DFT results

Formula & Symmetry & Case & Theory & Remark & VBM depth below vacuum [eV] \\
\hline
tetragonal indium gallium aluminum telluride (In$_2$GaAlTe$_4$) & I$\bar{4}$2m, tetragonal & (100) face, film 4.1 angstroms in thickness & HSE06 & - & 5.54 \\
HgZn2SSe2 & Cm & (010) surface, 8.0 Å film & WC & - & 5.70 \\
tetragonal Cs$_2$IrClBr$_5$ & I4mm, tetragonal & (100) face, film 14.7 angstroms in thickness & r2SCAN & - & 6.15 \\
orthorhombic BaAg$_2$GeS$_4$ & I222, orthorhombic & (001) face, film 4.0 angstroms in thickness & HLE17 & - & 6.85 \\
tetragonal scandium titanium tantalum oxide (ScTiTaO$_6$) & P4$_2$nm, tetragonal & (100) face, film 7.1 angstroms in thickness & HSE06 & - & 8.89 \\
Hf$_2$ZrS$_2$Se$_4$ & - & freestanding sheet & rVV10 & - & 5.86 \\
rhombohedral KClF$_2$ & R$\bar{3}$m, rhombohedral & (11$\bar{2}$0) face, film 13.0 angstroms in thickness & LDA & - & 6.47 \\
xenotime-type ScAsO$_4$ & - & (110) face, film 7.1 angstroms in thickness & LDA & - & 8.01 \\
orthorhombic ordered RbCl$_{0.2}$I$_{0.8}$ & Immm, orthorhombic & (010) face, film 10.8 angstroms in thickness & r2SCAN & - & 5.72 \\
K3F2Br & Immm & (100) surface, 4.3 Å film & r²SCAN+SOC & - & 5.50 \\
monoclinic silver copper oxide (AgCuO$_2$) & P2$_1$/c, monoclinic & (010) face, film 6.5 angstroms in thickness & HSE06 & - & 5.68 \\
orthorhombic Li$_4$CuNCl$_2$ & Immm, orthorhombic & (100) face, film 3.6 angstroms in thickness & r²SCAN+D3(BJ) & - & 4.58 \\
Sr2SeBr2 & - & Te substituting for Br in a sheet, 1 in 14 & r²SCAN+D3(BJ) & - & 6.46 \\
lead chloride (PbCl$_2$) & - & (001)-oriented film, thickness: approx. 9 Å & LDA & - & 6.68 \\
Li2SrSnSe4 & I-42m & (100) surface, 3.5 Å film & r2SCAN & - & 6.14 \\
Sc2V2O7 & C2/m & (010) surface, 8.9 Å film & HISS & - & 5.74 \\
monoclinic LiSbS & P2$_1$/m, monoclinic & (100) face, film 8.8 angstroms in thickness & HSEsol & - & 4.97 \\
rhombohedral calcium magnesium telluride (Ca$_4$MgTe$_5$) & R$\bar{3}$m, rhombohedral & (11$\bar{2}$0) face, film 8.8 angstroms in thickness & TASK & - & 4.65 \\
monoclinic cadmium mercury sulfide (CdHg$_2$S$_3$) & Cc, monoclinic & (010) face, film 18.6 angstroms in thickness & HISS+SOC & - & 6.45 \\
orthorhombic lead oxide (Pb$_2$O$_3$) & Pnma, orthorhombic & (001) face, film 11.7 angstroms in thickness & r²SCAN+rVV10 & doubtful: the cells may differ in a second way, such as a distortion that only some of them made, so their differences needn't come from the stated change & 5.14 \\
zircon-type YbVO$_4$ & - & (110) face, film 4.9 angstroms in thickness & PBEsol & - & 7.20 \\
CaLaPTe & R3m & (11-20) surface, 10.8 Å film & PBEsol & - & 3.82 \\
orthorhombic calcium platinum arsenide (CaPtAs) & Pmc2$_1$, orthorhombic & (110) face, film 7.8 angstroms in thickness & LDA & - & 3.80 \\
Sr2P & R-3m & (11-20) surface, 8.8 Å film & HSE06 & - & 2.52 \\
avogadrite (KBF4) & Pnma & (100) surface, 13.0 Å film & vdW-DF3-opt2 & - & 8.21 \\
indium niobium oxide (InNbO$_3$) & - & neutral In antisite on the Nb site in a sheet, supercell of 30 atoms & HSE06 & doubtful & 5.06 \\
orthorhombic yttrium tungsten nitride (YWN$_3$) & Cmcm, orthorhombic & (001) face, film 9.0 angstroms in thickness & r2SCAN & - & 6.63 \\
monoclinic ordered Hf$_{0.5}$Ti$_{0.5}$S$_2$ & C2/m, monoclinic & freestanding sheet, 2-layer & LDA & - & 6.21 \\
trigonal RhTeBr & P3m1, trigonal & freestanding sheet, 1 monolayer & rVV10 & doubtful & 5.42 \\
potassium sodium gallium arsenide (K$_2$NaGaAs$_2$) & - & (010)-oriented film, thickness: approx. 7 Å & HSE06 & - & 2.40 \\
NaPoSe2 & I41/amd & (110) surface, 8.4 Å film & PBEsol & - & 4.47 \\
orthorhombic ordered PbSe$_{0.5}$Te$_{0.5}$ & Pmn2$_1$, orthorhombic & (100) face, film 9.1 angstroms in thickness & WC & - & 4.60 \\